Calculated properties

crystal; symmetry; system; theory; remark; result
Mn5Pt4Au; P4/mmm, tetragonal; AFM, alternating (100) planes; HSE; doubtful: it includes the strain energy of another functional's geometry; energy relative to the ferromagnetic start -96.66 meV per Mn atom
Ti3Te4; C2/m, monoclinic; -; r²SCAN; -; volume 24 Å³ per atom
AgCuZnSiTe4; I-4, tetragonal; -; HSE; -; calculated band gap 1.0 eV
Co3NiCu2; P4mm, tetragonal; -0.5% (001) biaxial strain; GGA-PBEsol; -; strain normal to the (001) plane 0.646 %
RuRhFe2P4; Pm, monoclinic; -; optB86b-vdW; -; "density of states within about 0.2 eV of the Fermi level 0.461 states/eV per atom; spin polarisation near the Fermi level 6.10 %; largest spin moment on one atom 0.176 μB"
SrNb6O16; Amm2, orthorhombic; -; MACE-MPA-0 (machine-learned potential); -; volume 13 Å³ per atom
MgGe2; I4/mmm; -; PET-MAD-S 1.6 (machine-learned potential); -; volume 19 Å³ per atom
TlCdCrBr6; P312, trigonal; -; r²SCAN; -; magnetic moment 0.3 μB per atom
MgTe; F-43m, cubic; at p = 4.5 GPa; r²SCAN; -; electron effective mass 0.36 electron masses
CaPbY4O8; F-43m; -; GGA-PBEsol; -; "lowest optical phonon at the zone centre (negative if imaginary) 91.69 cm⁻¹; mean electronic relative permittivity 4.263; long-wavelength refractive index (mean over directions) 2.065; birefringence (extraordinary less ordinary index) 0.000"
SrAgAl; P-62m, hexagonal; -; HSE12s; -; volume 26 Å³ per atom
GaAlPAs; Pmm2, orthorhombic; -2% (001) biaxial strain; GGA-PBEsol; -; "lowest optical phonon at the zone centre (negative if imaginary) 88.78 cm⁻¹; mean electronic relative permittivity 10.28; long-wavelength refractive index (mean over directions) 3.207"